Task: estimate the G0W0 with the Wannier-Mott model (from r2SCAN) result for K5LaBi4Te10 [C2/m] (remark: with the binding by the Wannier-Mott model).
Answer: calculated G0W0+BSE optical gap 2.21 eV

Task: estimate the r2SCAN+rVV10 result for monoclinic In2GaAl14Sb17 [Cm, monoclinic].
Answer: volumetric mass density 4.51 g/cm³, formation energy ΔEcp relative to the most competing phases 4 meV/atom and cohesive energy of the solid 3.41 eV atom⁻¹

Q: What does r2SCAN+rVV10 give for cubic Y2Pd2O7 [Fd-3m, cubic]?
A: The volumetric mass density is 6.45 g/cm³, the formation energy ΔEcp relative to the most competing phases is -116 meV/atom and the cohesive energy of the solid is 5.62 eV atom⁻¹.

Q: What does DFT (r2SCAN) give for rhombohedral Ti6C5Sb [R3m, rhombohedral]?
A: The equilibrium crystal shape (ECS) elongation is 1, the flatness of the crystal's equilibrium form is 2.19, the percentage of total facet area from the dominant form in the equilibrium morphology is 53 %, the area-weighted mean surface energy from the Wulff construction is 1.16 J m⁻², the ΔEf (5 nm particle) is -0.768 eV atom⁻¹ and the sphericity of the Wulff shape is 0.76.